Computed values

The (010) facet of TaAlO4 (Pbcn) (t_film = 11.3 Å) was studied in SevenNet-0 (machine-learned potential), where its surface energy equals 1.1 J/m2.
In the lab, SiO2 (amorphous) shows an ionisation energy of 9.4 eV. The (0001) facet of alpha-quartz SiO2 (t_film = 7.3 Å) was studied in LAK, where its ionization potential equals 8.8 eV.
RbKTc2O8 (I-4) was studied in DFT-PBEsol, where its mean electronic relative permittivity equals 2.777, its long-wavelength refractive index (mean over directions) equals 1.667 and its birefringence (extraordinary less ordinary index) equals 0.037.
Within DFT-r2SCAN, Al2In2N3As (Pm) is found to have a formation energy of -0.6 eV/atom.
Fe substituting for Si in Al2GeSiO7 (Cm) (1 in 4) was studied in DFT-PBEsol, where its net spin moment of the cell equals 4 μB and its largest spin moment on one atom equals 2.661 μB.
Within PBE+D4, the (11-20) surface of Al2PAs (P3m1) (9.8 Å film) (remark: doubtful: it includes the strain energy of another functional's geometry) is found to have a surface energy of 1.0 J/m2.
Neutral Ti on the Si site (TiSi) in TiSiC2 (P3m1) (cell size N_atoms = 36) was studied in revTPSS, where its computed widest gap near the Fermi level equals 1.002 eV and its computed gap between filled and empty levels equals 1.002 eV.
Within PBE+D3(BJ), the (11-20) facet of LiRbO (P63/mmc) (t_film = 3.4 Å) is found to have an electron affinity of 1.1 eV.
Within DFT-PBEsol, ThRhAl (P-62m) is found to have a volume of 20 Å³/atom.
Experiment gives Cu (Fm-3m) a mean surface energy of 1.67 J/m² (near melting point). Within DFT-r2SCAN, the (111) facet of Cu (t_film = 16.8 Å) (remark: doubtful: it includes the strain energy of another functional's geometry) is found to have a surface energy of 1.5 J/m2.
Within DFT-r2SCAN, Cl at the Se position (ClSe) (site 4 of 5) in a sheet of Sn3SSe5 (1/15 substitution) is found to have a work function of 5.2 eV.
In the lab, Hf (P63/mmc) shows a work function of 3.9 eV (commercially pure, 0.2-3% Zr). Within DFT-PBE, the (0001) facet of omega-phase Hf (t_film = 13.1 Å) is found to have a work function of 3.2 eV.
Within SevenNet-0 (machine-learned potential), a neutral H interstitial in Co (I4/mmm) (under +2.4% of biaxial strain in the (001) plane, 27-atom cell, from the pure elements) is found to have a formation energy of -0.3 eV.
Pd5Pt3Ge4Si4 (Pm) was studied in DFT-PBEsol, where its density of states within about 0.4 eV of the Fermi level equals 0.275 states/eV per atom and its energy of mixing from Pt2GeSi and Pd2GeSi in the Pm structure equals -13.22 meV/atom.
ZrGeO4 (Pmn21) was studied in DFT-r2SCAN, where its lattice constant a equals 3.096 Å, its lattice constant b equals 9.332 Å and its lattice constant c equals 4.614 Å.
Within PBE+D3(BJ), a sheet of HfSTe (P3m1) (1 layer) is found to have a mean distance to the nearest neighbour of 2.655 Å, a height between the outermost atoms of 3.225 Å and a lattice constant a of 3.758 Å.